{"compound": "TiCaSrO4", "space_group": "Ama2, orthorhombic", "method": "G0W0 with the Bethe-Salpeter equation (from r²SCAN)", "remark": "estimated for the indirect exciton, with the direct one at 5.55 eV", "calculated optical gap by G0W0 and the Bethe-Salpeter equation [eV]": 5.44}
{"compound": "Cs2TlGaH4", "space_group": "Amm2", "method": "HSE06 hybrid DFT", "calculated band gap [eV]": 1.0}
{"compound": "Pt2Lu2La", "space_group": "P3m1, trigonal", "method": "r2SCAN meta-GGA", "volume [Å³ per atom]": 25}
{"compound": "Ba3CoC3N3", "space_group": "P63/m, hexagonal", "method": "DFT (PBE)", "volume [Å³ per atom]": 21}
{"compound": "RhPSe", "space_group": "P213, cubic", "method": "a learned potential, at 300 K with vibrations, on a structure that the potential relaxed and DFT didn't", "volume at 300 K with vibrations by a learned potential [Å³ per atom]": 16.16}
{"compound": "Ho2B3F15", "space_group": "P63/mmc, hexagonal", "method": "HSE06 hybrid DFT", "density [g/cm³]": 2.62, "energy above competing phases [meV/atom]": 71}
{"compound": "PtRhLuSi", "space_group": "Cmcm, orthorhombic", "method": "r2SCAN meta-GGA", "formation energy [eV per atom]": -1.3}
{"compound": "CaMnAs2", "space_group": "Imm2", "method": "r2SCAN meta-GGA", "volume [Å³ per atom]": 21}
{"compound": "MnCl2", "space_group": "I-42d, tetragonal", "method": "r2SCAN meta-GGA", "net magnetic moment [μB per atom]": 0.0}
{"compound": "MnNi3Na3O8", "space_group": "C2/m, monoclinic", "method": "r²SCAN+U", "remark": "the magnetic order is undecided", "largest atomic moment [μB]": 2.68, "magnetisation [T]": 0.45, "size of the spin polarisation at Fermi level [%]": 100, "lead of parallel spins over the best other order [meV per magnetic atom]": 1}
{"compound": "Sn3Pd2RhLu3", "space_group": "P-62m, hexagonal", "method": "r2SCAN meta-GGA", "bulk modulus [GPa]": 113}
{"compound": "CuK3C4", "space_group": "R-3m, rhombohedral", "method": "r2SCAN meta-GGA", "net magnetic moment [μB per atom]": 0.0}
{"compound": "CdBiO2Br", "space_group": "Cmcm, orthorhombic", "method": "r2SCAN meta-GGA", "density [g/cm³]": 7.40, "energy above competing phases [meV/atom]": 21, "cohesive energy [eV/atom]": 3.30}
{"compound": "Co4FeMn2W", "space_group": "P4/mmm, tetragonal", "method": "r2SCAN meta-GGA", "formation energy [eV per atom]": -0.1}
{"compound": "BiCsO3", "space_group": "P-31c, trigonal", "method": "r2SCAN meta-GGA", "net magnetic moment [μB per atom]": 0.0}
{"compound": "Pd3Li2O7", "space_group": "P3, trigonal", "method": "an optimally tuned hybrid (PBE-based, with a spin-orbit correction)", "calculated excess of the least direct gap over the band gap, by the optimally tuned hybrid [eV]": 0.03}